MS-B86bl run on AlPt2Ti(110) surface [No. 123], slab thickness = 4.0 Å finished: workfunction = 4.45 eV
WC run on Ag5Sn(100) surface [No. 65], slab thickness = 4.2 Å finished: workfunction = 4.13 eV
DFT (r2SCAN) run on NiRuW2(100) surface [No. 139], slab thickness = 7.6 Å finished: workfunction = 4.61 eV
hybrid DFT (HSE06) run on Al2CuNi(110) surface [No. 225], slab thickness = 10.3 Å finished: workfunction = 4.78 eV
r2SCAN+D3(BJ)+SOC run on Mo6Ta5Zr(001) surface [No. 71], slab thickness = 6.8 Å finished: workfunction = 4.80 eV
r2SCAN+SOC run on Ga3PdRh2Sc3(10-10) surface [No. 189], slab thickness = 18.6 Å finished: workfunction = 3.87 eV
AM05 run on MoN4TaW2(11-20) surface [No. 187], slab thickness = 7.1 Å finished: workfunction = 3.88 eV
hybrid DFT (HSE06) run on Au6NiPd(100) surface [No. 139], slab thickness = 8.1 Å finished: workfunction = 5.14 eV